First-principles data

[HSE] Tl3PrTm2Se6 (space group C2/m) (remark: 4f levels left out): calculated min. direct gap = 2.00 eV, calculated band gap in the presence of spin-orbit coupling = 1.64 eV, calculated min. direct gap (incl. SOC) = 1.85 eV
[r²SCAN] Mg14CuAl (space group P-6m2): average Bader volume per Mg atom = 11.7 Å³, average Bader volume per Cu atom = 43.0 Å³, average Bader volume per Al atom = 54.7 Å³